PBEsol gives CuIn2PSe2 (space group I-4m2) (at 8 GPa) a volume of 22.2 Å³ per atom.
LDA predicts that Li2ZrGeN2O2 (space group Pmm2) (remark: doubtful) has a hole mass (harmonic mean over directions) of 0.765 m_e.